Within the DFT code (rVV10), the AlPO$_4$ cancrinite framework at a temperature of 480 K and a pressure of 6 bar (SF$_6$ only) is found to have an isosteric heat q$_{st}$ of 60.4 kJ mol⁻¹ and an intracrystalline diffusion barrier of 0.620 RT.

Within r2SCAN-D4, SiO$_2$ with the ATS framework at 330 K and 3 bar (SF$_6$ only) is found to have an isosteric heat q$_{st}$ of 38.6 kJ mol⁻¹.